Calculated properties

When the point defect F(S) in SnGeS3 (P21/c, #14) (Wyckoff 4e, x = 0.05, y = 0.68, z = 0.92) is calculated with hybrid DFT (HSE06), the (+1/-1) thermodynamic transition level above the valence band edge is 1.06 eV and the (+1/-1) thermodynamic transition level below the conduction band edge is 1.10 eV. We ran hybrid DFT (HSE06) on the point defect Zn(Ta) in B-ditantalum pentoxide (C2/c, #15) (remark: further charges may be stable) and found that its (+2/+1) thermodynamic transition level above the valence band edge is 1.29 eV, its (+2/+1) thermodynamic transition level below the conduction band edge is 3.41 eV, its (+1/-3) thermodynamic transition level above the valence band edge is 1.63 eV and its (+1/-3) thermodynamic transition level below the conduction band edge is 3.07 eV. We ran r2SCAN with HSE06 band edges on N on O's site in BaTeO3 (P21/m) (site 2e at 0.85 0.25 0.89, in the growth that favours it most) (remark: further charges may be stable) and found that its defect formation energy at the valence band maximum (q = +3) is -0.16 eV, its defect formation energy at the valence band maximum (q = +2) is 1.23 eV, its defect formation energy at the valence band maximum (q = +1) is 2.06 eV, its defect formation energy at the valence band maximum (q = 0) is 3.60 eV and its defect formation energy at the valence band maximum (q = -1) is 5.54 eV. We ran DFT (r2SCAN) on Ag4Mg6Ba (11-20) (P-6m2, #187) (Mg2Ag-terminated, with BaMg2Ag2 beneath) and found that its tensile surface stress τ averaged over in-plane directions is 0.6 N/m. We ran hybrid DFT (HSE06) on Be on Ga's site next to Fe on Ga's site in wurtzite GaN (P63mc) and found that its pairing energy (Be(Ga)^× + Fe(Ga)^× + h⁺ → (Be(Ga)–Fe(Ga))^•, isolated defects minus complex) is 0.25 eV, its pairing energy (Be(Ga)^× + Fe(Ga)^× → (Be(Ga)–Fe(Ga))^×, isolated defects minus complex) is 0.23 eV, its pairing energy (Be(Ga)′ + Fe(Ga)^× → (Be(Ga)–Fe(Ga))′, isolated defects minus complex) is 0.01 eV and its pairing energy (Be(Ga)′ + Fe(Ga)′ → (Be(Ga)–Fe(Ga))′′, isolated defects minus complex) is -0.41 eV. When the point defect F(O) in LuSeO3F (P21/m, #11) (Wyckoff 2e, x = 0.08, y = 0.25, z = 0.47) is calculated with r2SCAN with HSE06 band edges, the free-to-bound emission linewidth at 300 K (electron capture in charge state +1) is 0.92 eV. When the point defect V(Br)^× in niobium oxydibromide (NbOBr2) (C2, #5) (Wyckoff 4c, x = 0.13, y = 0.04, z = 0.07, bromine-rich) is calculated with r2SCAN+rVV10, the formation energy of the unrelaxed defect is 3.49 eV. When FeCeCl6 (C2/m, #12) is calculated with r2SCAN+U+rVV10, the calculated monolayer band gap is 0.80 eV.